Computed values

At the revPBE level, Nb2Sc2SrBa3O12 (space group P4mm, tetragonal) (remark: doubtful: it includes the strain energy of another functional's geometry) shows a formation energy referenced to the P4/mmm phases of Ba2ScNbO6 and Sr2ScNbO6 of 1.011 meV/atom.